Calculated properties

- otherwise H-covered Si(001)-2×1 with rebonded SB steps, reaction SiH3CH3(g) → SiH2CH3* + H* (dissociative adsorption; SiH2CH3 goes to the Ge atom and H to the Si atom) at two neighbouring rebonded atoms at a step's foot (bare Si and bare Ge), 4.73 nm² cell: r²SCAN+rVV10 (remark: this method missed its lab check on barriers) activation energy from the adsorbed state 0.20 eV, energy of the transition state above the separated reactants -0.33 eV, reverse barrier 2.02 eV
- α-cristobalite SiO2(101) with single silanols (one OH per surface Si) at 4.9 per nm², reaction O-HfCl(OH)2* + H2O → O-Hf(OH)3* + HCl (co-reactant's ligand exchange; following O-H* + HfCl4 → O-HfCl3* + HCl and then O-HfCl3* + H2O → O-HfCl2(OH)* + HCl and then O-HfCl2(OH)* + H2O → O-HfCl(OH)2* + HCl; the grafted Hf is bonded to one O and one OH of the surface), 1.63 nm² simulation cell: rev-vdW-DF2//r²SCAN+rVV10 (remark: r2SCAN+rVV10 missed its lab check on barriers; the saddle may be that of another motion) activation energy from the adsorbed state 0.75 eV, energy of the transition state above the separated reactants 0.07 eV, reverse activation energy from the adsorbed products 0.10 eV, ΔE‡_overall, largest rise from any state to a subsequent one, desorption step included 1.02 eV